DD-PBE0 on HSE06 geometries gives the complex formed by fluorine at the oxygen position and titanium at the hafnium position (F(O)–Ti(Hf)) in hafnia (HfO2) (#29) (defect charge 0, S = 1/2, O position (3 × Hf, d_avg = 2.10 Å), ~C1 point symmetry) (remark: the electron may be partly the host's own) a total spin population on the F atoms of 0.01 electrons, a total spin population on the Hf atoms of 0.01 electrons, a total spin population on the O atoms of 0.06 electrons and a total spin population on the Ti atoms of 0.91 electrons.